{"formula": "bimolecular gas-phase exchange HfH₂F₂ + AlH₃ → HfH₃F + AlH₂F", "xc": "collision-limit rate theory on r2SCAN-D4//ωB97X-D3(BJ)", "remark": "not checked against measurements; no saddle was found, and the real rate may be far lower; the pair may be trapped as a complex", "base-10 logarithm of an upper limit to the limiting high-pressure rate constant k_∞ in cm³ molecule⁻¹ s⁻¹ at 100 °C": -17.3, "base-10 logarithm of an upper limit to the limiting high-pressure rate constant k_∞ in cm³ molecule⁻¹ s⁻¹ at 200 °C": -15.5, "base-10 logarithm of an upper limit to the limiting high-pressure rate constant k_∞ in cm³ molecule⁻¹ s⁻¹ at 300 °C": -14.3, "base-10 logarithm of an upper limit to the limiting high-pressure rate constant k_∞ in cm³ molecule⁻¹ s⁻¹ at 400 °C": -13.5}
{"formula": "bimolecular gas-phase exchange TiHBr₃ + BH₃ → TiH₂Br₂ + BH₂Br", "xc": "collision-limit rate theory on ωB97M-V//ωB97X-D3(BJ)", "remark": "not checked against measurements; no saddle was found, and the real rate may be far lower; the pair may be trapped as a complex", "base-10 logarithm of an upper limit to the limiting high-pressure rate constant k_∞ in cm³ molecule⁻¹ s⁻¹ at 100 °C": -22.3, "base-10 logarithm of an upper limit to the limiting high-pressure rate constant k_∞ in cm³ molecule⁻¹ s⁻¹ at 200 °C": -19.2, "base-10 logarithm of an upper limit to the limiting high-pressure rate constant k_∞ in cm³ molecule⁻¹ s⁻¹ at 300 °C": -17.2, "base-10 logarithm of an upper limit to the limiting high-pressure rate constant k_∞ in cm³ molecule⁻¹ s⁻¹ at 400 °C": -15.8}
{"formula": "the gas-phase protolysis Ni(tmeda)Cl2 + (CH3)2NNH2 → Ni(CH3N(CH3)NH)(tmeda)Cl + HCl", "case": "tmeda: tetramethylethylenediamine", "xc": "collision-limit rate theory on PW6B95-D3(BJ)//ωB97X-D3(BJ)", "remark": "the same calculation in ωB97M-V missed its lab check on rates; no saddle was found, and the real rate may be far lower; a ground state's spin is unsure", "base-10 logarithm of an upper limit to the limiting high-pressure rate constant k_∞ in cm³ molecule⁻¹ s⁻¹ at 100 °C": -29.2, "base-10 logarithm of an upper limit to the limiting high-pressure rate constant k_∞ in cm³ molecule⁻¹ s⁻¹ at 200 °C": -25.4, "base-10 logarithm of an upper limit to the limiting high-pressure rate constant k_∞ in cm³ molecule⁻¹ s⁻¹ at 300 °C": -22.9, "base-10 logarithm of an upper limit to the limiting high-pressure rate constant k_∞ in cm³ molecule⁻¹ s⁻¹ at 400 °C": -21.1}
{"formula": "bimolecular gas-phase exchange ZrHCl₃ + AlH₃ → ZrH₂Cl₂ + AlH₂Cl", "xc": "collision-limit rate theory on ωB97M-V//ωB97X-D3(BJ)", "remark": "not checked against measurements; no saddle was found, and the real rate may be far lower; the pair may be trapped as a complex", "base-10 logarithm of an upper limit to the limiting high-pressure rate constant k_∞ in cm³ molecule⁻¹ s⁻¹ at 100 °C": -14.8, "base-10 logarithm of an upper limit to the limiting high-pressure rate constant k_∞ in cm³ molecule⁻¹ s⁻¹ at 200 °C": -13.4, "base-10 logarithm of an upper limit to the limiting high-pressure rate constant k_∞ in cm³ molecule⁻¹ s⁻¹ at 300 °C": -12.4, "base-10 logarithm of an upper limit to the limiting high-pressure rate constant k_∞ in cm³ molecule⁻¹ s⁻¹ at 400 °C": -11.8}
{"formula": "gas-phase insertion Co(tmeda)Cl2 + SiF2 → Co(SiClF2)(tmeda)Cl", "case": "tmeda: tetramethylethylenediamine", "xc": "collision theory for hard spheres 5 Å across", "remark": "not checked against measurements; no saddle was found, and the real rate may be far lower; may be far slower at low pressure", "base-10 logarithm of an upper limit to the limiting high-pressure rate constant k_∞ in cm³ molecule⁻¹ s⁻¹ at 100 °C": -9.5, "base-10 logarithm of an upper limit to the limiting high-pressure rate constant k_∞ in cm³ molecule⁻¹ s⁻¹ at 200 °C": -9.5, "base-10 logarithm of an upper limit to the limiting high-pressure rate constant k_∞ in cm³ molecule⁻¹ s⁻¹ at 300 °C": -9.4, "base-10 logarithm of an upper limit to the limiting high-pressure rate constant k_∞ in cm³ molecule⁻¹ s⁻¹ at 400 °C": -9.4}
{"formula": "reaction of Ti(NH₂)₃Br with NH₃ to form Ti(NH₂)₄ and HBr in the gas phase", "xc": "collision-limit rate theory on ωB97M-V//ωB97X-D3(BJ)", "remark": "this method missed its lab check on rates; no saddle was found, and the real rate may be far lower", "base-10 logarithm of an upper limit to the limiting high-pressure rate constant k_∞ in cm³ molecule⁻¹ s⁻¹ at 100 °C": -23.2, "base-10 logarithm of an upper limit to the limiting high-pressure rate constant k_∞ in cm³ molecule⁻¹ s⁻¹ at 200 °C": -20.2, "base-10 logarithm of an upper limit to the limiting high-pressure rate constant k_∞ in cm³ molecule⁻¹ s⁻¹ at 300 °C": -18.1, "base-10 logarithm of an upper limit to the limiting high-pressure rate constant k_∞ in cm³ molecule⁻¹ s⁻¹ at 400 °C": -16.7}
{"formula": "bimolecular gas-phase exchange TiHI₃ + BH₃ → TiH₂I₂ + BH₂I", "xc": "collision-limit rate theory on PW6B95-D3(BJ)//ωB97X-D3(BJ)", "remark": "not checked against measurements; no saddle was found, and the real rate may be far lower; the pair may be trapped as a complex", "base-10 logarithm of an upper limit to the limiting high-pressure rate constant k_∞ in cm³ molecule⁻¹ s⁻¹ at 100 °C": -24.8, "base-10 logarithm of an upper limit to the limiting high-pressure rate constant k_∞ in cm³ molecule⁻¹ s⁻¹ at 200 °C": -21.2, "base-10 logarithm of an upper limit to the limiting high-pressure rate constant k_∞ in cm³ molecule⁻¹ s⁻¹ at 300 °C": -18.8, "base-10 logarithm of an upper limit to the limiting high-pressure rate constant k_∞ in cm³ molecule⁻¹ s⁻¹ at 400 °C": -17.1}
{"formula": "the gas-phase protolysis InF3 + HN(CH3)2 → In(N(CH3)2)F2 + HF", "xc": "collision-limit rate theory on PW6B95-D3(BJ)//ωB97X-D3(BJ)", "remark": "the same calculation in ωB97M-V missed its lab check on rates; no saddle was found, and the real rate may be far lower; the pair may be trapped as a complex", "base-10 logarithm of an upper limit to the limiting high-pressure rate constant k_∞ in cm³ molecule⁻¹ s⁻¹ at 100 °C": -14.1, "base-10 logarithm of an upper limit to the limiting high-pressure rate constant k_∞ in cm³ molecule⁻¹ s⁻¹ at 200 °C": -13.3, "base-10 logarithm of an upper limit to the limiting high-pressure rate constant k_∞ in cm³ molecule⁻¹ s⁻¹ at 300 °C": -12.7, "base-10 logarithm of an upper limit to the limiting high-pressure rate constant k_∞ in cm³ molecule⁻¹ s⁻¹ at 400 °C": -12.3}
{"formula": "reaction of NiCl₂ with CH₃CH₂OH to form Ni(CH₃CH₂O)Cl and HCl in the gas phase", "xc": "collision-limit rate theory on r2SCAN-D4//ωB97X-D3(BJ)", "remark": "the same calculation in ωB97M-V missed its lab check on rates; no saddle was found, and the real rate may be far lower", "base-10 logarithm of an upper limit to the limiting high-pressure rate constant k_∞ in cm³ molecule⁻¹ s⁻¹ at 100 °C": -15.2, "base-10 logarithm of an upper limit to the limiting high-pressure rate constant k_∞ in cm³ molecule⁻¹ s⁻¹ at 200 °C": -13.9, "base-10 logarithm of an upper limit to the limiting high-pressure rate constant k_∞ in cm³ molecule⁻¹ s⁻¹ at 300 °C": -13.1, "base-10 logarithm of an upper limit to the limiting high-pressure rate constant k_∞ in cm³ molecule⁻¹ s⁻¹ at 400 °C": -12.5}
{"formula": "bimolecular gas-phase exchange TiH₂Br₂ + SiH₄ → TiH₃Br + SiH₃Br", "xc": "collision-limit rate theory on r2SCAN-D4//ωB97X-D3(BJ)", "remark": "not checked against measurements; no saddle was found, and the real rate may be far lower; the pair may lose H2 instead", "base-10 logarithm of an upper limit to the limiting high-pressure rate constant k_∞ in cm³ molecule⁻¹ s⁻¹ at 100 °C": -27.7, "base-10 logarithm of an upper limit to the limiting high-pressure rate constant k_∞ in cm³ molecule⁻¹ s⁻¹ at 200 °C": -23.6, "base-10 logarithm of an upper limit to the limiting high-pressure rate constant k_∞ in cm³ molecule⁻¹ s⁻¹ at 300 °C": -21.0, "base-10 logarithm of an upper limit to the limiting high-pressure rate constant k_∞ in cm³ molecule⁻¹ s⁻¹ at 400 °C": -19.1}
{"formula": "the gas-phase ligand exchange BHCl2 + BH3 → BH2Cl + BH2Cl", "xc": "collision theory for hard spheres 5 Å across", "remark": "not checked against measurements; no saddle was found, and the real rate may be far lower", "base-10 logarithm of an upper limit to the limiting high-pressure rate constant k_∞ in cm³ molecule⁻¹ s⁻¹ at 100 °C": -9.2, "base-10 logarithm of an upper limit to the limiting high-pressure rate constant k_∞ in cm³ molecule⁻¹ s⁻¹ at 200 °C": -9.2, "base-10 logarithm of an upper limit to the limiting high-pressure rate constant k_∞ in cm³ molecule⁻¹ s⁻¹ at 300 °C": -9.1, "base-10 logarithm of an upper limit to the limiting high-pressure rate constant k_∞ in cm³ molecule⁻¹ s⁻¹ at 400 °C": -9.1}
{"formula": "bimolecular gas-phase exchange TiH₂Br₂ + AlH₃ → TiH₃Br + AlH₂Br", "xc": "collision-limit rate theory on PW6B95-D3(BJ)//ωB97X-D3(BJ)", "remark": "not checked against measurements; no saddle was found, and the real rate may be far lower; the pair may lose H2 instead; one step's saddle wasn't found in DFT; the pair may be trapped as a complex", "base-10 logarithm of an upper limit to the limiting high-pressure rate constant k_∞ in cm³ molecule⁻¹ s⁻¹ at 100 °C": -15.7, "base-10 logarithm of an upper limit to the limiting high-pressure rate constant k_∞ in cm³ molecule⁻¹ s⁻¹ at 200 °C": -14.2, "base-10 logarithm of an upper limit to the limiting high-pressure rate constant k_∞ in cm³ molecule⁻¹ s⁻¹ at 300 °C": -13.2, "base-10 logarithm of an upper limit to the limiting high-pressure rate constant k_∞ in cm³ molecule⁻¹ s⁻¹ at 400 °C": -12.5}